hcp Ru (P63/mmc), (0001) surface, 4.3 Å film by WC -> DOS within ~0.2 eV of E_F 1.381 states/eV per atom